MACE-MPA-0 (machine-learned potential) predicts that Sn2SiHfO8 (Pmmm) has a formation energy of -2.38 eV/atom. HSE06@PBE gives the (100) facet of LiBeP (lithium beryllium phosphide) (P4/nmm, no. 129) (7.2 Å film) an electron affinity of 2.48 eV. Experimentally, undoped AlN (P63mc) has a band gap of 5.9 eV. DFT (r2SCAN) predicts that C substituting for N in wurtzite AlN (P63mc) (1 in 18) has a calculated widest gap near the Fermi level of 3.523 eV and a calculated gap between filled and empty levels of 0.794 eV. PBE+D3(BJ) gives HfTiMo2S4Te4 (P3m1, no. 156) a formation energy of -0.78 eV/atom.